First-principles data

A hydrogen interstitial defect neighboring substitutional gold in diamond cubic Si (charge -1, spin 1/2, about C1 symmetry, nucleus: Si with 3 Si at 2.31 to 2.36 Å, 1 Au at 2.43 Å and 1 H at 2.55 Å, 3.91 Å from the atom with the most spin) was studied in DD-PBE0 on HSE06 geometries (remark: the isotropic part lacks core polarization), where its Si-29 contact hyperfine constant equals -61.9 MHz and its b(²⁹Si) (A∥ = a + 2b) equals -18.2 MHz.